Calculated properties

Within PBE0-D3(BJ)//ωB97X-D3(BJ), the gas-phase reaction MoCp2 + SiH3NHSiH3 → MoH(N(SiH3)2)Cp2 (second reactant: a molecular model of an imide bridge; surface modeled: silicon nitride) (remark: not checked against measurements) is found to have a heat of reaction ΔH at 298 K of -104.1 kJ mol⁻¹.
the gas-phase proton-transfer reaction Sn(OH)Cl + H2O → Sn(OH)2 + HCl was studied in PW6B95-D3(BJ)//ωB97X-D3(BJ), where its heat of reaction ΔH at 298 K equals 68.4 kJ mol⁻¹.
the gas-phase silylation Ni(dmap)2 + Si2H6 → Ni(SiH3)(dmap) + SiH3OCH(CH2N(CH3)2)(CH3) (dmap: 1-dimethylamino-2-propoxide) was studied in ωB97M-V//ωB97X-D3(BJ) (remark: not checked against measurements), where its heat of reaction ΔH at 298 K equals 48.1 kJ mol⁻¹, its Gibbs free energy of reaction at 100 °C and 1 bar equals 20.3 kJ mol⁻¹, its Gibbs free energy of reaction at 200 °C and 1 bar equals 13.5 kJ mol⁻¹, its Gibbs free energy of reaction at 300 °C and 1 bar equals 6.9 kJ mol⁻¹ and its Gibbs free energy of reaction at 400 °C and 1 bar equals 0.4 kJ mol⁻¹.
Within CCSD(T)//ωB97X-D3(BJ), the gas-phase ligand exchange Ti(CH3)Cl3 + Zn(C2H5)2 → Ti(C2H5)Cl3 + Zn(C2H5)(CH3) (remark: not checked against measurements) is found to have a heat of reaction ΔH at 298 K of -17.1 kJ mol⁻¹.
the gas-phase ligand exchange MoF6 + GeH4 → MoHF5 + GeH3F was studied in CCSD(T)//ωB97X-D3(BJ) (remark: not checked against measurements), where its heat of reaction ΔH at 298 K equals 59.1 kJ mol⁻¹.
Within r2SCAN-D4//ωB97X-D3(BJ), the gas-phase conversion of the N,N'-dimethylacetamidinate complex Rh(Me-amd)(CO)2 to RhH(Me-amd)(PH2)(CO)2 by oxidative addition of PH3 (Me-amd: N,N'-dimethylacetamidinate) (remark: the same calculation in ωB97M-V missed its lab check on transition metals' reaction enthalpies) is found to have a heat of reaction ΔH at 298 K of 0.5 kJ mol⁻¹.
Within PW6B95-D3(BJ)//ωB97X-D3(BJ), Ta(CH3O)5 + Al(CH3)3 → Ta(CH3O)4(CH3) + Al(CH3O)(CH3)2 (gas-phase ligand exchange) (remark: not checked against measurements) is found to have a heat of reaction ΔH at 298 K of -1.8 kJ mol⁻¹.
Within PW6B95-D3(BJ)//ωB97X-D3(BJ), the gas-phase abstraction Ni(EtCp)2 + OH → Ni(cyclo[C(CH2CH2)CHCHCHCH])(EtCp) + H2O (remark: the same calculation in ωB97M-V missed its lab check on transition metals' reaction enthalpies) is found to have a heat of reaction ΔH at 298 K of -67.3 kJ mol⁻¹.
the gas-phase ligand exchange CuI + SiH(CH3)3 → CuH + SiI(CH3)3 was studied in PBE0-D3(BJ)//ωB97X-D3(BJ) (remark: not checked against measurements), where its heat of reaction ΔH at 298 K equals 60.7 kJ mol⁻¹.
the gas-phase reaction MoOCl4 + Si(CH3)(OSiH3)3 → Mo(OSi(OSiH3)3)(CH3)Cl4 (second reactant: a molecular model of a methyl; surface modeled: a low-k organosilicate) was studied in r2SCAN-D4//ωB97X-D3(BJ) (remark: not checked against measurements; the new group bends back onto the metal, which a surface may not allow), where its heat of reaction ΔH at 298 K equals 19.5 kJ mol⁻¹.
the gas-phase reaction Mo(CO)5 + Si(OH)(OSiH3)3 → MoH(OSi(OSiH3)3)(CO)5 (second reactant: a molecular model of a lone silanol; surface modeled: silica) was studied in PW6B95-D3(BJ)//ωB97X-D3(BJ) (remark: not checked against measurements; the path may end in a higher isomer of the product), where its heat of reaction ΔH at 298 K equals -11.0 kJ mol⁻¹.
the gas-phase proton-transfer reaction Ta(CH3)3Cl2 + CH3OH → Ta(CH3O)(CH3)2Cl2 + CH4 was studied in PBE0-D3(BJ)//ωB97X-D3(BJ) (remark: the same calculation in ωB97M-V missed its lab check on transition metals' reaction enthalpies), where its heat of reaction ΔH at 298 K equals -171.9 kJ mol⁻¹.